rMS-RPBEl predicts that SrMg<sub>3</sub>SnN<sub>4</sub> (strontium magnesium tin nitride) (Cm, No. 8) (+2.25% biaxial strain in the (001) plane) has a V/N of 14.9 A^3/atom.
r2SCAN+SOC predicts that the La-Y-Bi compound LaYBi<sub>2</sub> (R-3m, No. 166) (+1% biaxial strain in the (10-10) plane, other dimensions held) has a density of states within about 0.2 eV of the Fermi energy of 0.150 states/eV per atom, a Fermi-surface average of v<sub>F</sub> of 5.949 10⁵ m/s, an E<sub>strained</sub> − E<sub>unstrained</sub> of 2.656 meV per atom and a mean in-plane stress σ<sub>∥</sub> (positive = tensile) of 1.225 GPa.